With LAK, we obtain for LaTaSi in P4/nmm, #129 (remark: doubtful) a density of states within about 0.2 eV of the Fermi level of 0.616 states/eV per atom.
Calculations on CaHOF in R3m, #160 ((0001)-plane biaxial strain: +1.6%) with r²SCAN+D4 yield a volume of 13.9 Å³/atom.
With HSE06, we obtain for Cu₂MnSiSe₄ in I4̄2m, #121 a largest spin moment on one atom of 4.562 μB.
Calculations on InBi₂AsTa₄O₁₆ in P1, #1 with r2SCAN (remark: doubtful) yield an electron effective mass of 2.50 m_e.